Calculations on the TaCl2(NH2) + Cl⁺ + 2e⁻ channel in the electron ionization of gas-phase TaCl3(NH2) with r2SCAN-D4//ωB97X-D3(BJ) (remark: not checked against measurements; a ground state's spin is unsure) yield a minimum energy thermochemically required for the reaction at 0 K of 17.53 eV.

Calculations on the gas-phase ion-pair formation e⁻ + HfMeCl → HfMe⁺ + Cl⁻ + e⁻ with PBE0-D3(BJ)//ωB97X-D3(BJ) (remark: not checked against measurements) yield a minimum energy thermochemically required for the reaction at 0 K of 8.02 eV.

Calculations on the gas-phase ion-pair formation e⁻ + AlMe(NEtMe) → AlMe⁺ + NEtMe⁻ + e⁻ with B2GP-PLYP-D3(BJ)//ωB97X-D3(BJ) (remark: not checked against measurements) yield a minimum energy thermochemically required for the reaction at 0 K of 9.51 eV.

With B2GP-PLYP-D3(BJ)//ωB97X-D3(BJ), we obtain for the gas-phase dissociative ionization e⁻ + MgHEt → MgH + C2H5⁺ + 2 e⁻ (remark: not checked against measurements) a minimum energy thermochemically required for the reaction at 0 K of 10.43 eV.

Calculations on the EI fragmentation C3F3 + e⁻ → [C2F]⁺ + CF2 + 2e⁻ (gas phase) (parent molecule: trifluoropropargyl radical) with PBE0-D3(BJ)//ωB97X-D3(BJ) (remark: not checked against measurements) yield a minimum energy thermochemically required for the reaction at 0 K of 15.51 eV.

Calculations on the gas-phase ion-pair dissociation e⁻ + MoF4Cl2 → MoF3Cl2⁺ + F⁻ + e⁻ with B2GP-PLYP-D3(BJ)//ωB97X-D3(BJ) (remark: not checked against measurements) yield a minimum energy thermochemically required for the reaction at 0 K of 9.34 eV.

Calculations on the gas-phase dissociative electron attachment e⁻ + SiMe2(OH)2 → SiMe2(OH)⁻ + OH with r2SCAN-D4//ωB97X-D3(BJ) (remark: not checked against measurements) yield a minimum energy thermochemically required for the reaction at 0 K of 4.77 eV.

Calculations on the gas-phase ion-pair formation e⁻ + InHEt2 → InHEt⁺ + C2H5⁻ + e⁻ with B2GP-PLYP-D3(BJ)//ωB97X-D3(BJ) (remark: not checked against measurements) yield a minimum energy thermochemically required for the reaction at 0 K of 8.84 eV.

With B2GP-PLYP-D3(BJ)//ωB97X-D3(BJ), we obtain for the gas-phase dissociative ionization e⁻ + PH(OMe) → PH + OCH3⁺ (rearranged) + 2 e⁻ (remark: not checked against measurements) a minimum energy thermochemically required for the reaction at 0 K of 10.49 eV.

Calculations on the gas-phase dissociative ionization e⁻ + CoOCl → CoCl + O⁺ + 2 e⁻ with PBE0-D3(BJ)//ωB97X-D3(BJ) (remark: not checked against measurements) yield a minimum energy thermochemically required for the reaction at 0 K of 17.98 eV.

Calculations on the gas-phase ion-pair formation e⁻ + ZrCp2 → ZrCp⁺ + Cp⁻ + e⁻ with B2GP-PLYP-D3(BJ)//ωB97X-D3(BJ) (remark: not checked against measurements) yield a minimum energy thermochemically required for the reaction at 0 K of 8.59 eV.

With B2GP-PLYP-D3(BJ)//ωB97X-D3(BJ), we obtain for the gas-phase ion-pair dissociation e⁻ + GaFBr2 → GaBr2⁺ + F⁻ + e⁻ (remark: not checked against measurements) a minimum energy thermochemically required for the reaction at 0 K of 9.53 eV.

With PBE0-D3(BJ)//ωB97X-D3(BJ), we obtain for the gas-phase dissociative ionization e⁻ + AsH2(NEtMe) → AsH2⁺ + NEtMe + 2 e⁻ (remark: not checked against measurements) a minimum energy thermochemically required for the reaction at 0 K of 11.63 eV.

Calculations on the MoF4 + F⁺ + 2e⁻ channel in the electron ionization of gas-phase MoF5 with ωB97M-V//ωB97X-D3(BJ) (remark: not checked against measurements) yield a minimum energy thermochemically required for the reaction at 0 K of 21.38 eV.

Calculations on the gas-phase dissociative ionization e⁻ + SnMe3(O2CH) → SnMe2(O2CH)⁺ + CH3 + 2 e⁻ with B2GP-PLYP-D3(BJ)//ωB97X-D3(BJ) (remark: not checked against measurements) yield a minimum energy thermochemically required for the reaction at 0 K of 9.07 eV.

With ωB97M-V//ωB97X-D3(BJ), we obtain for the gas-phase dissociative electron attachment e⁻ + MoMeCl4 → MoCl4⁻ + CH3 (remark: not checked against measurements) a minimum energy thermochemically required for the reaction at 0 K of -2.01 eV.

Calculations on the AsI2 + I⁺ + 2e⁻ channel in the electron ionization of gas-phase AsI3 with ωB97M-V//ωB97X-D3(BJ) (remark: not checked against measurements) yield a minimum energy thermochemically required for the reaction at 0 K of 12.08 eV.

Calculations on the gas-phase dissociative ionization e⁻ + Ti(iPr)Cl3 → TiCl3 + iPr⁺ + 2 e⁻ with B2GP-PLYP-D3(BJ)//ωB97X-D3(BJ) (remark: not checked against measurements) yield a minimum energy thermochemically required for the reaction at 0 K of 9.52 eV.

Calculations on the gas-phase dissociative electron attachment e⁻ + CH2(SiMe3)2 → CH2SiMe3 + SiMe3⁻ (parent molecule: bis(trimethylsilyl)methane) with PBE0-D3(BJ)//ωB97X-D3(BJ) (remark: not checked against measurements) yield a minimum energy thermochemically required for the reaction at 0 K of 3.07 eV.

With B2GP-PLYP-D3(BJ)//ωB97X-D3(BJ), we obtain for the gas-phase dissociative ionization e⁻ + Nb(OEt)3 → Nb(OEt)2⁺ + OEt + 2 e⁻ (remark: not checked against measurements; a structure keeps a stray imaginary mode) a minimum energy thermochemically required for the reaction at 0 K of 10.70 eV.

With PBE0-D3(BJ)//ωB97X-D3(BJ), we obtain for ion-pair production in the gas phase (e + BCl(NH2)2 → BCl(NH2)⁺ + NH2⁻ + e) (remark: not checked against measurements) a minimum energy thermochemically required for the reaction at 0 K of 11.75 eV.

Calculations on the gas-phase dissociative electron attachment e⁻ + BH2(OtBu) → BH(OtBu)⁻ + H with PBE0-D3(BJ)//ωB97X-D3(BJ) (remark: not checked against measurements) yield a minimum energy thermochemically required for the reaction at 0 K of 4.29 eV.

With PBE0-D3(BJ)//ωB97X-D3(BJ), we obtain for the gas-phase dissociative electron attachment e⁻ + Sc(OH)2 → Sc(OH) + OH⁻ (remark: not checked against measurements) a minimum energy thermochemically required for the reaction at 0 K of 3.57 eV.

Calculations on the O-loss channel forming SO⁻ in DEA to gaseous SO2 with B2GP-PLYP-D3(BJ)//ωB97X-D3(BJ) (remark: not checked against measurements) yield a minimum energy thermochemically required for the reaction at 0 K of 4.36 eV.